formula; system; method; remark; result
amorphous InGaZnO4 (cooled at 270 K/ps); "O atom (neighbours Zn at 1.91 Å (which has 4 O), In at 2.11 Å (5 O), In at 2.15 Å (3 O); 3.48 Å from the defect) at an O vacancy with one H 4.0 Å away (charge -1; as H on metal; the missing O was bonded to 2 In and 1 Ga; the metals nearest to the vacant site are Zn at 1.7 Å, In at 2.0 Å, In at 2.5 Å, Zn at 3.0 Å and Ga at 3.5 Å)"; LAK ΔSCF on r2SCAN geometries; "not checked against measurements; a learned potential made the glass; it may ionize in a larger cell; metals trap two of the electrons, and in HSE06 such forms are almost never as stable as charge +1; without the cell's charged background, about 0.2 eV higher per unit of positive charge"; core-electron binding energy shift ΔCEBE of O 1s from the O mean in the defect-free film -1.46 eV
amorphous HfO2 between TiN(001) electrodes; "added O atom (bonded to 2 Hf at 1.95 to 2.03 Å and 1 Ti at 2.01 Å; 1.9 Å into the amorphous HfO2 from the electrode's outer plane) at interstitial O (1.9 Å into the amorphous HfO2 from the electrode's outer plane) in a stack"; LAK ΔSCF on r2SCAN geometries; "atoms' shifts narrowly missed their lab check; one small model of the interface; the stack has a lower, rebuilt form; includes a wider rearrangement of the stack; atoms move off their sites; the shift's zero is unsure by a few tenths of an eV"; O 1s binding energy shift with respect to the average in defect-free amorphous HfO₂ at 3–5.5 Å from the metal -0.57 eV
HfO2/SiO2 on Si(001); "O atom (bonded to 2 Si at 1.65 to 1.66 Å with an angle of 142°; 5.8 Å from the defect's centre; 0.1 Å into the Si from the Si/SiO2 interface at the channel's upper face) at interstitial H (charge 0; spin moment 1 μB; 1.4 Å into the amorphous SiO2 from the Si/SiO2 interface at the channel's upper face) in a stack"; r2SCAN ΔSCF on HSE06 geometries; "atoms' shifts narrowly missed their lab check; one small model of the interface; the mean of any spin-split line"; O 1s CLS vs. the same atom with the defect absent 0.00 eV
In-Zn-O in the amorphous phase (In:Zn at. ratio 5:1); "O atom (neighbours Zn at 2.06 Å (which has 4 O), In at 2.17 Å (5 O), In at 2.22 Å (6 O), In at 2.33 Å (5 O); 2.49 Å from the defect) at an O vacancy (charge 0; the missing O was bonded to 3 In and 1 Zn; nearest metals In at 2.1 Å, Zn at 2.1 Å, In at 2.1 Å, In at 2.4 Å and In at 3.8 Å)"; LAK ΔSCF on r2SCAN geometries; "not checked against measurements; a learned potential made the glass; it may ionize in a larger cell"; core-electron binding energy shift ΔCEBE of O 1s from the O mean in the defect-free film 0.33 eV
amorphous In-Ga-Zn oxide (In:Ga:Zn = 3:1:2); "O atom (of a hydroxyl; neighbours In at 2.25 Å (which has 5 O), In at 2.27 Å (5 O), In at 2.51 Å (7 O); H at 0.979 Å; 0.98 Å from the defect) at interstitial H (charge +1; as a hydroxyl; nearest metals Zn at 2.5 Å, In at 2.5 Å, In at 2.8 Å, In at 2.9 Å and Ga at 2.9 Å)"; HSE06 ΔSCF on r2SCAN geometries; "a learned potential made the glass; without the cell's charged background, about 0.2 eV higher per unit of positive charge"; core-electron binding energy shift ΔCEBE of O 1s from the O mean in the defect-free film 1.50 eV
amorphous multicomponent oxide with In, Ga and Zn cations in a mole ratio of 2:3:1; "O atom (neighbours Ga at 1.81 Å (which has 4 O), Ga at 1.85 Å (3 O), In at 2.24 Å (6 O); 3.26 Å from the defect) at an O vacancy (charge 0; the missing O was bonded to 1 In and 2 Ga; nearest metals Ga at 1.7 Å, Ga at 1.8 Å, In at 2.6 Å, In at 3.2 Å and Zn at 3.5 Å)"; HSE06 ΔSCF on r2SCAN geometries; "not checked against measurements; a learned potential made the glass"; core-electron binding energy shift ΔCEBE of O 1s from the O mean in the defect-free film -0.27 eV
amorphous In-Ga oxide (In:Ga = 1:1); O atom (neighbours Ga at 1.87 Å (which has 4 O), Ga at 2.00 Å (5 O), In at 2.11 Å (4 O), In at 2.56 Å (5 O)), defect-free, quenched sample 5; HSE06 ΔSCF on r2SCAN geometries; "not checked against measurements; a learned potential made the glass"; core-electron binding energy shift ΔCEBE of O 1s from the O mean in the defect-free film 0.50 eV
SiO₂ on Si₀.₅Ge₀.₅(001) pseudomorphic to Si; "O atom (bonded to 2 Si at 1.62 to 1.65 Å with an angle of 150°; 3.2 Å from the defect's centre; 0.7 Å into the amorphous SiO2 from the interface) at a Si dangling bond (backed by three O) (charge 0; spin moment 1 μB; 3.2 Å into the amorphous SiO2 from the interface) in a stack"; r2SCAN ΔSCF on HSE06 geometries; "atoms' shifts narrowly missed their lab check; one small model of the interface; the alloy is an ordered stand-in; the mean of any spin-split line"; O 1s core-level shift with respect to the mean binding energy in the interior of a-SiO₂ without the defect -0.64 eV
amorphous multicomponent oxide with In, Ga and Zn cations in a mole ratio of 2:1:3; "O atom (neighbours Ga at 1.89 Å (which has 5 O), Zn at 2.07 Å (4 O), In at 2.13 Å (5 O); 2.5 Å from the defect) at interstitial H (charge -1; as H on metal; nearest metals In at 1.8 Å, Ga at 1.9 Å, Zn at 2.5 Å, Zn at 3.2 Å and In at 3.3 Å)"; HSE06 ΔSCF on r2SCAN geometries; "not checked against measurements; a learned potential made the glass; usually not the lowest form at this charge; includes a lasting rearrangement of the glass; without the cell's charged background, about 0.2 eV higher per unit of positive charge"; core-electron binding energy shift ΔCEBE of O 1s from the O mean in the defect-free film -0.84 eV
SiO₂ on Si₀.₇₅Ge₀.₂₅(110) pseudomorphic to Si; "O atom (bonded to 2 Si at 1.61 Å with an angle of 140°; 3.8 Å from the defect's centre; 3.5 Å into the amorphous SiO2 from the interface) at a Si dangling bond (backed by three Si, a centre of the Pb family) with added F (charge 0; 0.3 Å into the Si0.75Ge0.25 from the interface) in a stack"; HSE06 ΔSCF; "atoms' shifts narrowly missed their lab check; one small model of the interface"; O 1s CLS vs. the same atom with the defect absent -0.08 eV
Ga-Zn-O in the amorphous phase (Ga:Zn at. ratio 1:2); "O atom (neighbours Zn at 1.87 Å (which has 3 O), Zn at 2.01 Å (4 O), Zn at 2.03 Å (3 O), Zn at 2.03 Å (5 O); 2.61 Å from the defect) at an O vacancy holding one H (charge +1; as H on metal; the missing O was bonded to 4 Zn; nearest metals Zn at 1.7 Å, Zn at 1.9 Å, Zn at 2.1 Å, Zn at 2.4 Å and Zn at 3.4 Å)"; r2SCAN ΔSCF; "not checked against measurements; a learned potential made the glass; without the cell's charged background, about 0.2 eV higher per unit of positive charge"; core-electron binding energy shift ΔCEBE of O 1s from the O mean in the defect-free film 0.40 eV
bare hexagonal La2O3(0001); "surface O atom (bonded to H and 3 La; 0.5 Å above the adsorbate-free surface's top heavy atom) beside reacted EtSH (split into C2H5S (on La) and H (on O)), coverage 0.83 per nm²"; r2SCAN ΔSCF on r2SCAN+rVV10 geometries; "its lab check passed, but had no case like this; the substrate's O line converged slowly; other products may be lower; a little less sure, as it converged slowly"; "O 1s chemical shift referenced to the substrate's own O 1s line 2.92 eV; O 1s final-state shift vs. the substrate line 1.43 eV"